Compound	Method	Remark	Distance to the closest Mo atom at the energetically most favorable site [Å]	Adatom height at the lowest-energy site, relative to the outermost atom of the clean surface [Å]	net Bader charge at the lowest-energy adsorption site [e]	Adatom local spin magnetic moment, magnitude, by Hirshfeld analysis at the energetically most favorable site [μ_B]
Ir adatom on monolayer MoS2, biaxial tensile strain ε = 3%, single-adatom limit	r2SCAN+rVV10	-	2.23	-0.03	-0.08	0.26
a single V adatom on Mo(100)	PBEsol	-	2.46	1.32	0.22	0.00
isolated Co atom adsorbed on Ru(0001) covered by two pseudomorphic Mo overlayers	r2SCAN+rVV10	functionals disagree on its spin; the added element's arrangement is assumed	2.43	1.81	-0.13	2.04